DFT results

r2SCAN meta-GGA predicts that an O atom (bonded to 2 In and 1 Ga; to 2 In and 2 Ga without the defect; 3.17 Å from the defect) at an O vacancy (charge +2; the missing O was bonded to 1 In, 1 Ga and 1 Zn; nearest metals In at 2.1 Å, Zn at 2.2 Å, Ga at 2.4 Å, Zn at 2.9 Å and Zn at 3.0 Å) in InGaZnO₄ with an amorphous structure (remark: not checked against measurements; a learned potential made the glass; without the cell's charged background, about 0.2 eV higher per unit of positive charge; with the core hole its sign may differ) has an initial-state O 1s binding-energy shift (relative to its element's mean in the defect-free film) of -0.06 eV and an initial-state O 1s binding-energy shift (relative to the same atom without the defect) of 0.04 eV.
transition-state theory on rev-vdW-DF2//r2SCAN+rVV10 gives the reaction NH3 → NH2* + H* on clean (110) surface of molybdenum (1.12 nm² surface unit cell, gas-phase pressure of 10 Pa) (remark: this method missed its lab check on sticking probabilities; assumes that the H is carried off) a log10 of the net rate per site in s⁻¹, ignoring competing reactions (150 °C) of 4.5, a log10 of the net rate per site in s⁻¹, ignoring competing reactions (250 °C) of 4.6, a log10 of the net rate per site in s⁻¹, ignoring competing reactions (350 °C) of 4.4 and a log10 of the net rate per site in s⁻¹, ignoring competing reactions (450 °C) of 4.1.
RPBE ΔSCF on r2SCAN+rVV10 geometries predicts that a C atom (bonded to 3 H and Si; one of 2 alike) of intact adsorbed SiMe2Cl2 on Ru(0001)-p(2×2)-O (θ = 1/4, hcp sites) (surface concentration Γ = 0.99 nm⁻²) (remark: not checked against measurements; at best metastable, as a reacted form is lower) has a core-level C 1s binding-energy shift (relative to C bonded to 3 H and Si in gaseous SiMe2Cl2, after adding the adsorbate-free surface's work function) of -0.97 eV.
HSE06 hybrid DFT predicts that P on Si's site in alpha-quartz SiO2 (space group P3221) (charge 0, spin 1/2, about C2 symmetry, nucleus: Si with 4 O at 1.61 Å, 4.63 Å from the atom with the most spin) (remark: this charge is never the stable one; the isotropic part lacks core polarization) has an isotropic ²⁹Si hyperfine coupling a of -0.11 MHz and an axial ²⁹Si hyperfine coupling b (A∥ = a + 2b) of -0.21 MHz.
BEEF-vdW on rev-vdW-DF2 geometries predicts that an ordered monolayer of the phosphonic acid C4H11O3P (R-PO(OH)2 → RPO3* + H2, R = butyl) on bare Cu(111) (4.55 molecules per nm², 1 per cell) (remark: this kind of calculation missed its lab check; such changes were mostly too negative) has a change in work function on coating of -0.94 eV.
r2SCAN+rVV10 gives a free-standing (011) film of 8 cation layers cut from monoclinic (P21/c) HfO2 (with 3 HCl taken up on each face per 37 Å² cell) (remark: not checked against measurements) a surface stress along the cell's 5.09 Å edge (positive if tensile) of -1.90 N/m, a surface stress perpendicular to the cell's 5.09 Å edge (positive if tensile) of -0.37 N/m and a magnitude of the shear surface stress along the cell's 5.09 Å edge of 0.37 N/m.
DFT (PBEsol) predicts that polar Pca2₁ Hf₀.₅Zr₀.₅O₂ with cation-site fractions of 6.25% Al and 3.12% W (σ = 0, Zr₁₅Hf₁₄Al₂WO₆₄ SQS (one configuration), monodomain, direction 1 = longest axis, direction 3 = +P defined from the fluorite structure) (remark: not checked against measurements) has a piezoelectric constant e33 of -1.78 C/m², a piezoelectric constant e31 of -2.47 C/m², a piezoelectric constant e32 of -1.87 C/m², a piezoelectric constant e15 of -0.43 C/m² and a piezoelectric constant e24 of 0.78 C/m².
r2SCAN+rVV10 gives wurtzite AlN with Mg on 25% of the cation sites and Zr on 25% of the cation sites (stress-free, one quasi-random Al24Mg12Zr12N48 cell) a mean Born effective charge of Al (perpendicular to c) of 2.66 e, a mean Born effective charge of Al (along c) of 2.79 e, a mean Born effective charge of Mg (perpendicular to c) of 1.89 e, a mean Born effective charge of Mg (along c) of 2.04 e, a mean Born effective charge of Zr (perpendicular to c) of 3.83 e and a mean Born effective charge of Zr (along c) of 4.30 e.
PBEsol ΔSCF on r2SCAN geometries predicts that a Ta atom (bonded to 5 N at 1.98 to 2.40 Å and 1 O at 2.23 Å; 2.0 Å from the defect's centre; in the electrode's outer plane) at an O vacancy (2.0 Å into the amorphous HfO2 from the electrode's outer plane) in a stack of TaN(001)/a-HfO₂/TaN(001) (+4.8 O/nm²) (remark: atoms' shifts narrowly missed their lab check; one small model of the interface; the stack has a lower, rebuilt form; includes a wider rearrangement of the stack; atoms move off their sites; a lower structure may be missing) has a difference of the Ta 4f binding energy from that of gaseous TaF5 (the solid's counted from the Fermi level, and the gas's from the vacuum level) of -11.30 eV, a core-level Ta 4f binding-energy shift (relative to the mean line inside the electrode without the defect) of 0.09 eV, an initial-state part of the Ta 4f shift (relative to the mean line inside the electrode without the defect) of 0.05 eV and a final-state (screening) part of the Ta 4f shift (relative to the mean line inside the electrode without the defect) of 0.04 eV.
DFT-LDA gives layered hexagonal AlN co-doped with 16.7 cat% Ca and 16.7 cat% Zr, held flat (cell and ions relaxed to zero stress, single Al₃₂Ca₈Zr₈N₄₈ SQS cell) (remark: not checked against measurements) an energy relative to the wurtzite phase of 113.4 meV per formula unit.
rev-vdW-DF2//r2SCAN+rVV10 predicts that the etch step (*Si)2(*SiBr)SiBr → (*Si)2SiBr2 + *Si (Br moving from its neighbour; once the site has reacted with 1 Br2) on bare Si(100) slab with p(2×2) buckled dimer rows (1.18 nm^2 surface supercell) (remark: r2SCAN+rVV10 missed its lab check on barriers) has an activation barrier of 1.47 eV.
ωB97M-V without VV10//ωB97X-D3(BJ) predicts that gaseous BiH2 (name: bismuth dihydride) has a dipole moment of 0.92 D.